{"compound": "monoclinic Nb₁₃PtB₁₄", "space_group": "C2, No. 5", "method": "r²SCAN", "lattice parameter a [Å]": 11.70, "b-axis lattice constant [Å]": 8.799, "cell parameter along the c axis [Å]": 7.292}
{"compound": "FeRhNi6", "space_group": "P4/mmm", "system": "Co substituting for Fe, 1 in 4", "method": "vdW-DF2", "remark": "doubtful: it includes the strain energy of another functional's geometry", "substitution energy E_sub [eV]": 0.3}
{"compound": "cubic perovskite SrFeO3", "space_group": "Pm-3m", "system": "P substituting for O, 1 in 24", "method": "BLYP", "remark": "doubtful", "degree of spin polarisation around EF [%]": -43.54}
{"compound": "V3W3Mo2", "space_group": "Immm", "system": "(010) surface, 4.4 Å film", "method": "PBEsol", "remark": "doubtful: the k-mesh, or the interpolation on it, may be too coarse", "D(E) averaged from about 0.2 eV below to about 0.2 eV above EF [states/eV per atom]": 1.251}
{"compound": "tetragonal Ba₂TiRuO₆", "space_group": "P4/mmm, No. 123", "system": "neutral antisite titanium on the barium sublattice, 30 atoms per supercell", "method": "r2SCAN+D3(BJ)-ATM", "D(E) averaged from about 0.4 eV below to about 0.4 eV above EF [states/eV per atom]": 0.197, "degree of spin polarisation around EF [%]": -67.07, "total spin moment per cell [μ_B]": 4, "maximum spin magnetic moment on a single atom [μ_B]": 0.911}
{"compound": "orthorhombic ordered Mg₀.₅Zn₀.₅Te", "space_group": "Pna2₁, No. 33", "method": "r²SCAN", "volume per atom [Å³ per atom]": 31}
{"compound": "hexagonal Zr₃FeCo₂Ga₃", "space_group": "P6̄2m, No. 189", "method": "MACE-MPA-0 (machine-learned potential)", "G_VRH [GPa]": 52.95, "Young's modulus (Voigt–Reuss–Hill average) [GPa]": 140.7, "C11 [GPa]": 212.5, "C12 [GPa]": 103.0, "C13 [GPa]": 117.0, "C33 [GPa]": 150.6}
{"compound": "(112̄0)-oriented trigonal BaIrAlO₆ surface", "space_group": "P312, No. 149", "system": "film thickness 5.1 Å", "method": "TM", "valence band maximum below the vacuum level [eV]": 5.9}
{"compound": "triclinic TiPtNi₃Al₅", "space_group": "P1, No. 1", "system": "neutral nickel monovacancy (next to 8 Al and 4 Ni), 30 atoms per supercell", "method": "r²SCAN", "average nearest-neighbor outward relaxation at the defect site [Å]": -0.017, "maximum atomic displacement in the host lattice [Å]": 0.144}
{"compound": "cubic Sr₆Mg₂N", "space_group": "Fm3̄m, No. 225", "system": "neutral strontium monovacancy, 36-atom supercell, elemental reference states", "method": "OFR2", "remark": "doubtful: it includes the strain energy of another functional's geometry", "E_f [eV]": 1.1}
{"compound": "LaSbO4", "space_group": "C2/c", "system": "(001) surface, 8.2 Å film", "method": "r²SCAN", "valence band maximum below the vacuum level [eV]": 5.9}
{"compound": "(112̄0)-oriented rhombohedral Co₂Pt₂Ni₃ surface", "space_group": "R3̄m, No. 166", "system": "film thickness 3.9 Å", "method": "PET-OMat-S (machine-learned potential)", "E_surf [J m⁻²]": 2.2}
{"compound": "tetragonal BaAg₂InSe₄", "space_group": "I4̄2m, No. 121", "system": "neutral barium monovacancy, 32 atoms per supercell", "method": "LDA", "remark": "doubtful: the average over energy may be far from the value at the Fermi level itself, and can even change the other way", "D(E) averaged from about 0.4 eV below to about 0.4 eV above EF [states/eV per atom]": 0.427}
{"compound": "monoclinic Co₅Cu₂", "space_group": "C2/m, No. 12", "method": "EAM (force field)", "G_VRH [GPa]": 61.41, "Young's modulus (Voigt–Reuss–Hill average) [GPa]": 163.1, "ν_VRH": 0.328, "polycrystalline longitudinal sound velocity [km s⁻¹]": 5.216, "transverse sound velocity vt of the polycrystalline aggregate [km s⁻¹]": 2.637, "θD^el [K]": 391.9}
{"compound": "Sr2TaNbO6", "space_group": "P4/mmm", "system": "neutral O vacancy (next to 1 Nb and 1 Ta), 30-atom cell", "method": "HSE12s", "D(E) averaged from about 0.4 eV below to about 0.4 eV above EF [states/eV per atom]": 0.207}
{"compound": "rhombohedral Ca₄Au₂Ge", "space_group": "R3̄m, No. 166", "system": "sodium-for-calcium substitution (5-fold site), x_Na = 25%", "method": "PBEsol", "remark": "doubtful: the average over energy may be far from the value at the Fermi level itself, and can even change the other way", "D(E) averaged from about 0.4 eV below to about 0.4 eV above EF [states/eV per atom]": 0.369}
{"compound": "(010)-oriented monoclinic La₂PtSi₂ surface", "space_group": "C2/m, No. 12", "system": "film thickness 8.6 Å", "method": "HSE03", "work function φ [eV]": 3.3}
{"compound": "monoclinic ordered Hf₀.₄Zr₀.₆Se₁.₄Te₀.₆", "space_group": "Cm, No. 8", "system": "free-standing 2D crystal, 2L", "method": "r²SCAN", "electron affinity (EA) [eV]": 5.0}
{"compound": "tetragonal YTi₂Co₂", "space_group": "I4/mmm, No. 139", "system": "copper-for-cobalt substitution, 1 out of 10", "method": "rMS-RPBEl", "D(E) averaged from about 0.4 eV below to about 0.4 eV above EF [states/eV per atom]": 0.803}
{"compound": "orthorhombic Sr₄TiCoO₈", "space_group": "Cmmm, No. 65", "system": "neutral oxygen interstitial, 28-atom supercell, elemental reference states", "method": "r²SCAN", "E_f [eV]": 0.8}
{"compound": "(110)-oriented tetragonal TaNiAl₂ surface", "space_group": "P4/mmm, No. 123", "system": "film thickness 8.0 Å", "method": "HSE06", "remark": "doubtful: it includes the strain energy of another functional's geometry", "E_surf [J m⁻²]": 2.0}
{"compound": "PbNbF6", "space_group": "Fm-3m", "method": "PBEsol", "remark": "doubtful: a missing or small moment may come from starting with too little spin, or none", "D(E) averaged from about 0.2 eV below to about 0.2 eV above EF [states/eV per atom]": 1.835}
{"compound": "monoclinic InGaSe₃", "space_group": "Cc, No. 9", "method": "PBEsol", "electron effective mass m* [m0]": 0.11}
{"compound": "monoclinic NaTlS₃", "space_group": "Cm, No. 8", "system": "phosphorus-for-sulfur substitution (next to 2 S), 1 out of 18", "method": "MACE-MPA-0 (machine-learned potential)", "substitution energy E_sub [eV]": -0.3}
{"compound": "(110)-oriented orthorhombic YTaIr₂Sb₂ surface", "space_group": "Pmn2₁, No. 31", "system": "film thickness 12.0 Å", "method": "PBEsol", "valence band maximum below the vacuum level [eV]": 3.8}
{"compound": "Sc2FePt", "space_group": "Fm-3m", "system": "Al substituting for Fe, 1 in 8", "method": "PET-OMat-S (machine-learned potential)", "substitution energy E_sub [eV]": -0.7}
{"compound": "2H-MoTe2", "space_group": "P63/mmc", "system": "K substituting for Mo, 1 in 8", "method": "r²SCAN", "computed energy of the lowest unoccupied state relative to the highest occupied state [eV]": 0.000}
{"compound": "monoclinic ordered BeSiAs₀.₅P₁.₅", "space_group": "C2, No. 5", "method": "MACE-MPA-0+D3(BJ) (machine-learned potential)", "transverse sound velocity vt of the polycrystalline aggregate [km s⁻¹]": 4.282, "θD^el [K]": 555.8}
{"compound": "CsUAuSe3", "space_group": "Cmcm", "system": "(110) surface, 12.0 Å film", "method": "PBEsol", "E_surf [J m⁻²]": 0.5}
{"compound": "(101)-oriented tetragonal ScCr₂Ga₄ surface", "space_group": "I4/mmm, No. 139", "system": "film thickness 3.9 Å", "method": "r2SCAN+rVV10", "computed E_gap [eV]": 0.0}
{"compound": "NbIrCo4", "space_group": "F-43m", "system": "Mn substituting for Co, 1 in 16", "method": "r²SCAN", "D(E) averaged from about 0.4 eV below to about 0.4 eV above EF [states/eV per atom]": 0.885, "degree of spin polarisation around EF [%]": -50.69, "total spin moment per cell [μ_B]": 29.64, "maximum spin magnetic moment on a single atom [μ_B]": 3.097}
{"compound": "tetragonal TiMoAl₄", "space_group": "I4̄m2, No. 119", "system": "neutral aluminum monovacancy (next to 8 Al and 4 Mo), 48 atoms per supercell", "method": "LDA", "D(E) averaged from about 0.4 eV below to about 0.4 eV above EF [states/eV per atom]": 0.634}